When Ca1 Ge1 O8 P2 (C2/c, #15) is calculated with r²SCAN, the field gradient Vzz (Ca) is -2.47 ×10²¹ V/m², the field gradient's asymmetry (Ca) is 0.60, the quadrupole coupling size (Ca) is 2.44 MHz, the highest NQR line (Ca) is 0.503 MHz, the field gradient Vzz (Ge) is -5.42 ×10²¹ V/m² and the field gradient's asymmetry (Ge) is 0.56. We ran r2SCAN+U on O32 Ta1 Ti15 (P-4m2, #115) and found that its field gradient Vzz (Ta) is 5.26 ×10²¹ V/m², its field gradient's asymmetry (Ta) is 0.00, its quadrupole coupling size (Ta) is 403 MHz and its highest NQR line (Ta) is 86.4 MHz. When Ba8 In1 Pd2 Pt1 (P2/m, #10) is calculated with r²SCAN, the field gradient Vzz (Pd) is -3.25 ×10²¹ V/m², the field gradient's asymmetry (Pd) is 0.27, the quadrupole coupling size (Pd) is 51.8 MHz, the highest NQR line (Pd) is 15.3 MHz, the field gradient Vzz (In) is 8.55 ×10²¹ V/m² and the field gradient's asymmetry (In) is 0.84. We ran r²SCAN on MgZr2Zn6 (P6/mmm) and found that its field gradient Vzz (Mg) is -0.70 ×10²¹ V/m², its field gradient's asymmetry (Mg) is 0.00, its quadrupole coupling size (Mg) is 3.39 MHz, its highest NQR line (Mg) is 1.02 MHz, its field gradient Vzz (Zr) is -9.23 ×10²¹ V/m² and its field gradient's asymmetry (Zr) is 0.00. We ran r²SCAN on YCu5Ga2 (Immm) and found that its field gradient Vzz (Y) is -5.50 ×10²¹ V/m², its field gradient's asymmetry (Y) is 0.48, its field gradient Vzz (Ga) is -5.25 ×10²¹ V/m², its field gradient's asymmetry (Ga) is 0.60, its quadrupole coupling size (Ga) is 21.7 MHz and its highest NQR line (Ga) is 11.5 MHz. When ordered Hf<sub>0.5</sub>Zr<sub>0.5</sub>Pt<sub>2</sub>Al (P-6m2, #187) is calculated with r²SCAN, the field gradient Vzz (Hf) is -17.9 ×10²¹ V/m², the field gradient's asymmetry (Hf) is 0.00, the quadrupole coupling size (Hf) is 1460 MHz, the highest NQR line (Hf) is 313 MHz, the field gradient Vzz (Zr) is -8.40 ×10²¹ V/m² and the field gradient's asymmetry (Zr) is 0.00. We ran r²SCAN on SrAgIn (Pnma) and found that its field gradient Vzz (Sr) is 2.75 ×10²¹ V/m², its field gradient's asymmetry (Sr) is 0.02, its quadrupole coupling size (Sr) is 20.3 MHz, its highest NQR line (Sr) is 3.38 MHz, its field gradient Vzz (Ag) is 9.57 ×10²¹ V/m² and its field gradient's asymmetry (Ag) is 0.13. We ran r²SCAN on SrC<sub>2</sub>O<sub>2</sub>N<sub>2</sub> (strontium cyanate) (R3c, #161) and found that its field gradient Vzz (Sr) is -7.73 ×10²¹ V/m², its field gradient's asymmetry (Sr) is 0.55, its quadrupole coupling size (Sr) is 57.0 MHz and its highest NQR line (Sr) is 9.27 MHz. When Ag2 Cu1 Sb1 Te4 (I-42m, #121) is calculated with r2SCAN+rVV10, the field gradient Vzz (Sb) is -0.24 ×10²¹ V/m², the field gradient's asymmetry (Sb) is 0.00, the quadrupole coupling size (Sb) is 3.19 MHz, the highest NQR line (Sb) is 0.958 MHz, the field gradient Vzz (Te) is 55.9 ×10²¹ V/m² and the field gradient's asymmetry (Te) is 0.17. We ran r2SCAN+rVV10 on C<sub>6</sub>H<sub>9</sub>NO<sub>3</sub> (Pca2<sub>1</sub>, #29) and found that its field gradient Vzz (N) is -8.03 ×10²¹ V/m², its field gradient's asymmetry (N) is 0.33, its quadrupole coupling size (N) is 3.97 MHz and its highest NQR line (N) is 3.31 MHz. We ran r²SCAN on Co2 Nb2 Pd1 (P4/mbm, #127) and found that its field gradient Vzz (Nb) is -3.70 ×10²¹ V/m², its field gradient's asymmetry (Nb) is 0.80, its quadrupole coupling size (Nb) is 28.6 MHz, its highest NQR line (Nb) is 4.52 MHz, its field gradient Vzz (Co) is 6.86 ×10²¹ V/m² and its field gradient's asymmetry (Co) is 0.17. When Mg2 P2 Rh5 Si1 (P4/mbm, #127) is calculated with r²SCAN, the field gradient Vzz (Mg) is 1.20 ×10²¹ V/m², the field gradient's asymmetry (Mg) is 0.55, the quadrupole coupling size (Mg) is 5.77 MHz, the highest NQR line (Mg) is 1.64 MHz, the field gradient Vzz (Si) is -0.83 ×10²¹ V/m² and the field gradient's asymmetry (Si) is 0.00. When Cu1 Ge13 P1 Si17 (Pm, #6) is calculated with r²SCAN, the field gradient Vzz (Cu) is -6.88 ×10²¹ V/m², the field gradient's asymmetry (Cu) is 0.61, the quadrupole coupling size (Cu) is 36.6 MHz, the highest NQR line (Cu) is 19.4 MHz, the field gradient Vzz (P) is -7.07 ×10²¹ V/m² and the field gradient's asymmetry (P) is 0.31. When Al1 La1 Sn1 (I4<sub>1</sub>md, #109) is calculated with r²SCAN, the field gradient Vzz (La) is 0.82 ×10²¹ V/m², the field gradient's asymmetry (La) is 0.68, the quadrupole coupling size (La) is 4.09 MHz, the highest NQR line (La) is 0.834 MHz, the field gradient Vzz (Al) is -0.66 ×10²¹ V/m² and the field gradient's asymmetry (Al) is 0.23. We ran r2SCAN+U+rVV10 on Cu1 I6 Ru1 (C2/m, #12) and found that its field gradient Vzz (Cu) is 2.19 ×10²¹ V/m², its field gradient's asymmetry (Cu) is 0.71, its quadrupole coupling size (Cu) is 11.7 MHz, its highest NQR line (Cu) is 6.30 MHz, its field gradient Vzz (Ru) is 4.51 ×10²¹ V/m² and its field gradient's asymmetry (Ru) is 0.17. When As2 Ba2 O10 Pu1 (C2/m, #12) is calculated with r2SCAN+U, the field gradient Vzz (Ba) is 9.16 ×10²¹ V/m², the field gradient's asymmetry (Ba) is 0.44, the quadrupole coupling size (Ba) is 52.3 MHz, the highest NQR line (Ba) is 27.0 MHz, the field gradient Vzz (As) is -6.48 ×10²¹ V/m² and the field gradient's asymmetry (As) is 0.95. When V2WRh5 (Pbam) is calculated with r²SCAN, the field gradient Vzz (V) is 0.37 ×10²¹ V/m², the field gradient's asymmetry (V) is 0.21, the quadrupole coupling size (V) is 0.467 MHz, the highest NQR line (V) is 0.100 MHz, the field gradient Vzz (W) is -5.59 ×10²¹ V/m² and the field gradient's asymmetry (W) is 0.95. We ran r²SCAN on Y3PtAl3Si2 (P-62m) and found that its field gradient Vzz (Y) is -1.31 ×10²¹ V/m², its field gradient's asymmetry (Y) is 0.95, its field gradient Vzz (Al) is -1.71 ×10²¹ V/m², its field gradient's asymmetry (Al) is 0.26, its quadrupole coupling size (Al) is 6.08 MHz and its highest NQR line (Al) is 1.80 MHz. We ran r²SCAN on Al3 Co4 Sc1 (P4/mmm, #123) and found that its field gradient Vzz (Sc) is 0.26 ×10²¹ V/m², its field gradient's asymmetry (Sc) is 0.52, its quadrupole coupling size (Sc) is 1.37 MHz, its highest NQR line (Sc) is 0.285 MHz, its field gradient Vzz (Co) is 1.25 ×10²¹ V/m² and its field gradient's asymmetry (Co) is 0.29. When Al1 Pt2 Si1 Y1 (P4/nmm, #129) is calculated with r²SCAN, the field gradient Vzz (Si) is -1.28 ×10²¹ V/m² and the field gradient's asymmetry (Si) is 0.00. We ran r²SCAN on ordered LaPd<sub>2</sub>Sn<sub>0.5</sub>Ge<sub>1.5</sub> (P-4m2, #115) and found that its field gradient Vzz (La) is 4.34 ×10²¹ V/m², its field gradient's asymmetry (La) is 0.39, its quadrupole coupling size (La) is 21.6 MHz, its highest NQR line (La) is 4.56 MHz, its field gradient Vzz (Sn) is -17.0 ×10²¹ V/m² and its field gradient's asymmetry (Sn) is 0.00. We ran r2SCAN+U on Am2 Mn2 O7 (Fd-3m, #227) and found that its field gradient Vzz (Mn) is 2.35 ×10²¹ V/m², its field gradient's asymmetry (Mn) is 0.00, its quadrupole coupling size (Mn) is 18.7 MHz and its highest NQR line (Mn) is 5.62 MHz. When ScPd2Zn10 (Fmmm) is calculated with r²SCAN, the field gradient Vzz (Sc) is -1.34 ×10²¹ V/m², the field gradient's asymmetry (Sc) is 0.85, the quadrupole coupling size (Sc) is 7.11 MHz, the highest NQR line (Sc) is 1.41 MHz, the field gradient Vzz (Pd) is -6.60 ×10²¹ V/m² and the field gradient's asymmetry (Pd) is 0.69. When Cl1 In1 Pb1 S2 (P2<sub>1</sub>/m, #11) is calculated with r2SCAN+rVV10, the field gradient Vzz (Pb) is -18.3 ×10²¹ V/m², the field gradient's asymmetry (Pb) is 0.50, the field gradient Vzz (In) is -14.6 ×10²¹ V/m², the field gradient's asymmetry (In) is 0.77, the quadrupole coupling size (In) is 272 MHz and the highest NQR line (In) is 43.0 MHz.